DFT results

- one cesium adatom on free-standing graphene bearing a Stone-Wales defect, where it lands: r2SCAN+rVV10 (remark: the atom heals the defect) Bader charge on the Cs atom 0.90 e, minimum Cs–C distance 3.23 Å